With TASK, we obtain for a Si dangling bond (backed by one Ge, one O and one Si) with As in place of the Si near the interface of HfO2/SiO2 on Si0.75Ge0.25(001) strained to Si (0.6 Å into the Si0.75Ge0.25 from interface 1, the upper (001) face of Si0.75Ge0.25 against SiO2) (remark: one site in one model; the same calculation in HSE06 missed its lab check) a thermodynamic charge transition level ε(0/-2) referenced to the Si$_{0.75}$Ge$_{0.25}$ valence band maximum of 0.76 eV.

With r²SCAN, we obtain for interstitial H near the interface of SiO2 on Si0.75Ge0.25(001) strained to Si (5.4 Å into the amorphous SiO2 from interface 1, bonded to 1 O at charge +1, bonded to 1 Si at charge -1) (remark: one site in one model; its depth differs with its charge; the same calculation in HSE06 missed its lab check) a thermodynamic charge transition level ε(+1/-1) referenced to the Si$_{0.75}$Ge$_{0.25}$ valence band maximum of 0.20 eV.